Computed values

[r2SCAN+rVV10] Sn2PtS6 [P-31m]: E_form = -0.60 eV/atom
[SevenNet-0 (machine-learned potential)] Ca4PBiO [I4mm]: c44 = 21.72 GPa, isotropic Poisson ratio (VRH) = 0.282, polycrystalline longitudinal sound velocity = 4.507 km s⁻¹, isotropic aggregate VS = 2.482 km s⁻¹, θD^el = 282.0 K
[BEEF-vdW] Y6Pd2LiAg3 [I4mm]: theoretical band gap = 0.00 eV
[PET-OMAD-S (machine-learned potential)] Tl2Ga2AlSb5 [R3m] (remark: without LO-TO splitting): highest Γ-point phonon frequency = 302 1/cm
[PBEsol] Ba2PoTe [P4/mmm]: static εr = 13.8
[rev-vdW-DF2] In4AsBi3 [P-43m]: atomic volume = 36.6 A^3/atom
[PBEsol+D3] Cd2PbS2Te [P3m1] (remark: without LO-TO splitting): highest Γ-point phonon frequency = 291 1/cm
[TASK] KRhSe2 [R3m], (0001) plane strained biaxially by +3%: theoretical lowest direct bandgap = 1.469 eV
[PBEsol] MgZn4Se4Te [Imm2]: E_form = -0.69 eV/atom
[PBEsol] indium orthoniobate [C2/m]: E_form = -2.30 eV/atom
[PET-OMAD-S (machine-learned potential)] CaZnAl2 [R-3m]: atomic volume = 21.5 A^3/atom
[HSE06] Cs2Rb2OIBr [I4mm] (remark: doubtful: it includes the strain energy of another functional's geometry): enthalpy of mixing ΔH_mix from the I4/mmm end members Cs2Rb2OBr2 and Cs2Rb2OI2 = 2.606 meV atom⁻¹